DFT results

According to MACE-MPA-0 (machine-learned potential), CoTiRhSe4 in Cm has a mean atomic volume of 18.2 Å^3/atom.